Computed values

At the r²SCAN level, tetragonal GdPt2Ga2 (P4/nmm, no. 129) shows an energy of formation of -1.03 eV per atom. According to r²SCAN, cubic Zr3SiO8 (P-43m, no. 215) has an energy of formation of -3.53 eV per atom. At the r²SCAN level, the (110) surface of Ni2MnIn (Fm-3m) shows a surface energy of 1.43 J/m². According to HSE, tetragonal AgZnGaS3 (I-42d, no. 122) (remark: without LO-TO splitting) has a top optical phonon of 385 cm⁻¹. According to r2SCAN with the gap of HSE06, with independent particles, orthorhombic La4Ga6O15 (Ima2, no. 46) has a film's extinction coefficient k at 193 nm of 0.29 and a film's refractive index n at 193 nm of 2.42. At the the Bethe-Salpeter equation for an X-ray absorption spectrum (on r2SCAN's bands) level, monoclinic Nd2HgO4 (C2/m, no. 12) (element: O, site: O4) (remark: at one of O's 4 sites) shows a cross-section at the first peak of the O K edge by the Bethe-Salpeter equation of 2.03 Mb. At the GGA-PBEsol level, ZrCo2Si2 (I4/mmm) shows a volume of 13.1 Å³ per atom. At the HSE level, monoclinic CuMg2InSe4 (Cm, no. 8) (temperature: 300) shows a lattice thermal conductivity in its best direction at 300 K by the Boltzmann equation in HSE06 of 3.48 W/(m K), a mean lattice thermal conductivity with one isotope of each element at 300 K by the Boltzmann equation in HSE06 of 2.99 W/(m K), a share of the heat-carrying phonons' scattering that is by four-phonon collisions at 300 K by the Boltzmann equation in HSE06 of 18.0 %, a free path beyond which half of the heat is carried at 300 K by the Boltzmann equation in HSE06 of 57.1 nm, a lattice thermal conductivity along a at 300 K by the Boltzmann equation in HSE06 of 2.93 W/(m K) and a lattice thermal conductivity along b at 300 K by the Boltzmann equation in HSE06 of 3.48 W/(m K). At the HSE level, Zn8TeS7 (F-43m) shows a calculated band gap of 2.46 eV. According to r2SCAN+rVV10, Sc4SbS3 (P63/mmc) has a shear modulus of 59 GPa and a Young's modulus of 147 GPa. At the r²SCAN level, orthorhombic La2CoO4 shows an energy of formation of -2.94 eV per atom. According to HSE, orthorhombic Sc2Se3 (Fddd, no. 70) has a calculated least direct gap of 1.38 eV. Experimentally, Sc2Se3 (Fddd) has a band gap of 2.13 eV. According to r²SCAN, the orthorhombic Ca2PbO4 (111) surface (Pbam, no. 55) has an ionization potential of 5.35 eV. According to r²SCAN, monoclinic Er2Mo2Si2C (C2/m, no. 12) (remark: 4f levels left out) has a calculated band gap of 0.00 eV. According to GGA-PBEsol, orthorhombic NbWB (Cmcm, no. 63) has an energy of formation of -0.55 eV per atom. According to r2SCAN+rVV10, hexagonal NdHBr2 (P6_3/mmc, no. 194) has an energy of formation of -1.77 eV per atom. At the r²SCAN level, orthorhombic HfPt3 (Pmmn, no. 59) shows a shear modulus of 91 GPa and a Young's modulus of 243 GPa. At the r²SCAN level, the delta-NbN (210) surface (remark: perhaps lowered by a distortion) shows a surface energy of 1.71 J/m². According to r²SCAN, the (130) surface of SrPd4As2 (Cmmm) has a surface energy of 0.89 J/m². At the HSE level, monoclinic YS2 (C2/m, no. 12) shows a net moment of 0.00 μB per atom. According to r²SCAN, tetragonal K4ReO5 (I4, no. 79) has a net moment of 0.10 μB per atom. At the r²SCAN level, the dolomite-type BaTi(BO3)2 (0001) surface shows a surface energy of 0.70 J/m². According to Meep, on r2SCAN+rVV10 with the gap of HSE06, cubic NiO (Fm-3m, no. 225) has a wire-grid extinction ratio at 193 nm of 24.5 dB and a wire-grid transmittance at 193 nm of 30 %. At the HSE06+D3 level, tetragonal ordered BeTe0.5Se0.5 (I-42d, no. 122) shows a volume of 18.7 Å³ per atom. According to r²SCAN, tetragonal BaAuZn2Ge (I4mm, no. 107) has a calculated band gap of 0.00 eV. According to HSE, InGeTe3 (R-3) has a calculated least direct gap of 1.23 eV and a calculated band gap with spin-orbit coupling of 0.94 eV. According to r²SCAN, monoclinic In3AsP2 (Cc, no. 9) has an energy of formation of -0.38 eV per atom. At the r²SCAN level, rhombohedral Ti3VS6 (R-3, no. 148) shows a largest atomic moment of 1.99 μB, a magnetisation of 0.00 T, a size of the spin polarisation at Fermi level of 0.00 % and a lead of parallel spins over the best other order of -12 meV per magnetic atom. At the AMSET without the carriers' screening of phonons (r2SCAN's bands fitted to HSE06's, with spin-orbit coupling) level, rhombohedral MgZnTeSe (R3m, no. 160) shows a share of polar phonons in the pure crystal's scattering of holes at 900 K of 93 %, a ratio of the best axis's peak power factor with holes at 900 K by AMSET to the worst axis's at that doping of 15.9, a peak power factor with holes at 900 K by AMSET along the best axis of 9.6 μW/(cm K²), a conductivity with 10¹⁹ holes per cm³ at 900 K by AMSET of 21 S/cm and a mobility with 10¹⁹ holes per cm³ at 900 K by AMSET of 13 cm²/(V s). At the Boltzmann equation in r2SCAN+U, with Bi's mass set to 58.7 level, tetragonal Bi2NiO6 (P4_2/mnm, no. 136) (temperature: 300, mass of: Bi, mass: 58.7) (remark: without scattering by spins) shows a mean lattice thermal conductivity at 300 K by the Boltzmann equation in r2SCAN+U, with one element's mass changed of 13.60 W/(m K), a lattice thermal conductivity in its best direction at 300 K by the Boltzmann equation in r2SCAN+U, with one element's mass changed of 15.63 W/(m K), a lattice thermal conductivity in its worst direction at 300 K by the Boltzmann equation in r2SCAN+U, with one element's mass changed of 12.58 W/(m K), a ratio of the best direction's lattice thermal conductivity to the worst's at 300 K by the Boltzmann equation in r2SCAN+U, with one element's mass changed of 1.24, a mean lattice thermal conductivity with one isotope of each element at 300 K by the Boltzmann equation in r2SCAN+U, with one element's mass changed of 13.72 W/(m K) and a lattice thermal conductivity along a at 300 K by the Boltzmann equation in r2SCAN+U, with one element's mass changed of 12.58 W/(m K). At the the bands' velocities (r2SCAN, with PBEsol's spin-orbit correction) level, hexagonal Zr2BSb (P6_3/mmc, no. 194) (spin-orbit: if heavy) shows a plasma energy in r2SCAN of 4.33 eV. According to HSE, monoclinic Cu2HgSiTe2Se2 (C2, no. 5) has a calculated least direct gap of 0.80 eV and a calculated band gap with spin-orbit coupling of 0.69 eV.